Computed values

Task: estimate the HSE06 result for tetragonal scheelite VBiO4.
Answer: calculated band gap Eg 3.41 eV

Task: estimate the rVV10 result for CdGe2As2 [R-3m].
Answer: mean density of states in a window of roughly ±0.2 eV centred on EF 0.301 states/eV per atom, elastic stiffness c11 97.53 GPa, elastic stiffness c12 35.23 GPa, elastic stiffness c13 27.75 GPa, elastic stiffness c33 66.61 GPa and elastic stiffness c44 -0.79 GPa

Task: estimate the HSE06+D3 result for α-O [C2/m, #12] (pressure: 4.5 GPa).
Answer: magnetic moment 1.00 μB per atom

Q: What does vdW-DF3-opt1 give for CuRh2Ti [P4/mmm, #123]?
A: The mean density of states in a window of roughly ±0.2 eV centred on EF is 0.915 states/eV per atom and the mean carrier speed at the Fermi energy is 2.738 10⁵ m/s.

Task: estimate the PET-MAD-S 1.6 (machine-learned potential) result for AlGa5P3Sb3 [P3m1, #156].
Answer: wavenumber of the lowest-lying optical phonon at the Brillouin zone centre (negative if imaginary) 36.14 cm-1, average κL at 300 K 15.49 W m-1 K-1, basal-plane (⊥ c) lattice thermal conductivity at T = 300 K 18.62 W m-1 K-1, lattice contribution to the c-axis thermal conductivity at 300 K 9.221 W m-1 K-1 and average lattice thermal conductivity of the isotopically pure crystal at 300 K 15.79 W m-1 K-1

Q: What does LDA give for Pb5SSe3Te [R3m] (remark: doubtful)?
A: The electron band mass is 0.11 mₑ.

Task: estimate the HSE06 result for ZnHgBeS3 [Imm2, #44] (-1.5% equibiaxial strain in (100)).
Answer: calculated Eg (direct) 2.363 eV

Task: estimate the r2SCAN+D3(BJ) result for ordered Sn0.8Si0.2S0.8Se1.2 [P3m1, #156] (remark: without LO-TO splitting).
Answer: highest Γ-point phonon frequency 445 cm-1

Task: estimate the PBEsol result for InTaF6 [Fm-3m, #225].
Answer: elastic stiffness c44 0.59 GPa and polycrystalline Poisson's ratio ν (Hill average) 0.400

Q: What does r2SCAN give for TiHfN2S [I4mm, #107] (-1% equibiaxial strain in (001)) (remark: without LO-TO splitting)?
A: The highest Γ-point phonon frequency is 692 cm-1.

Q: What does PET-OMat-S (machine-learned potential) give for Ga3In3P4Sb2 [P3m1, #156] ([11-20]–[1-100] shear strain: +3%)?
A: The energy difference ΔE with respect to the unstrained lattice is 2.135 meV per atom and the shear stress is 0.851 GPa.

Task: estimate the PBEsol result for Se [C2, #5].
Answer: B0 29 GPa
As measured, Se (P3121) has a bulk modulus of 9 GPa.

Q: What does PET-OMat-S (machine-learned potential) give for CrTi4C4 [I4/m, #87]?
A: The B0 is 203 GPa.

Task: estimate the r2SCAN+D3(BJ) result for Sn2SSeTe2 [P3m1] (+2% biaxial strain in the (0001) plane, other dimensions held).
Answer: mean density of states in a window of roughly ±0.2 eV centred on EF 0.164 states/eV per atom, energy difference ΔE with respect to the unstrained lattice 7.842 meV per atom and mean in-plane stress (negative in compression) 2.188 GPa

Task: estimate the r2SCAN result for AlMoNbTi [P4mm, #99] ([001]–[110] shear strain: +1.8%).
Answer: calculated band gap Eg 0.00 eV

Q: What does r2SCAN+rVV10 give for PdNiSi [P4/nmm]?
A: The calculated band gap Eg is 0.00 eV.

Task: estimate the PBEsol result for Al3Ga2N3P2 [R3m, #160] (pressure: 2.5 GPa).
Answer: mean density of states in a window of roughly ±0.2 eV centred on EF 0.115 states/eV per atom

Q: What does PET-OMAD-S+D3(BJ) (machine-learned potential) give for ordered Sn0.25Ge0.75O2 [Immm, #71]?
A: The mixing enthalpy with respect to P42/mnm GeO2 and P42/mnm SnO2 is 37.23 meV per atom.

Task: estimate the LDA result for GeSi4 [I-4m2] (at 1 GPa).
Answer: V/N 19.8 Å³/atom

Task: estimate the PBEsol result for ZrS2 [Pbca, #61].
Answer: V/N 19.3 Å³/atom

Task: estimate the PBEsol result for Na2BaSiSe4 [I-42m].
Answer: electron band mass 0.43 mₑ

Q: What does PBEsol give for scheelite-type ScVO4 [I41/a] (+1.5% biaxial strain in the (001) plane, other dimensions held)?
A: The static dielectric constant ε0 is 26.5.

Q: What does PBEsol give for Nb3Mo3IrAl [R3]?
A: The GH is 94.30 GPa, the polycrystalline Young's modulus (Hill) is 249.4 GPa, the elastic stiffness c11 is 353.8 GPa, the elastic stiffness c12 is 168.4 GPa, the elastic stiffness c13 is 180.5 GPa and the elastic stiffness c33 is 337.1 GPa.

Task: estimate the PBEsol result for PbZnCu2Se4 [I-4, #82].
Answer: heat of formation -0.29 eV per atom